Q: What does r2SCAN on rescaled RPBE geometries give for N migration by the interstitial mechanism in Co [Fm-3m] (ferromagnetic) (remark: the same calculation in RPBE missed its lab check on diffusivities; this functional tends to overestimate metals' moments)?
A: The migration energy for three-dimensional diffusion excluding zero-point energy is 1.57 eV and the ZPE-corrected 3D migration barrier (ZPE from RPBE) is 1.56 eV.

Q: What does r2SCAN+rVV10 on rescaled r2SCAN geometries give for interstitial O (O_i) diffusion in W [Pm-3n] (remark: the same calculation in r2SCAN missed its lab check on diffusivities)?
A: The migration energy for three-dimensional diffusion excluding zero-point energy is 1.22 eV and the migration energy Em for three-dimensional diffusion including r2SCAN ZPE is 1.20 eV.

Q: What does r2SCAN+rVV10 on rescaled r2SCAN geometries give for N migration by the interstitial mechanism in RhSi [Pnma] (remark: not checked against measurements)?
A: The migration energy for three-dimensional diffusion excluding zero-point energy is 1.71 eV and the migration energy Em for three-dimensional diffusion including r2SCAN ZPE is 1.67 eV.

Task: estimate the RPBE on rescaled r2SCAN geometries result for F migration by the interstitial mechanism in Al3Sc [Pm-3m] (remark: not checked against measurements).
Answer: migration energy for three-dimensional diffusion excluding zero-point energy 0.51 eV and migration energy Em for three-dimensional diffusion including r2SCAN ZPE 0.50 eV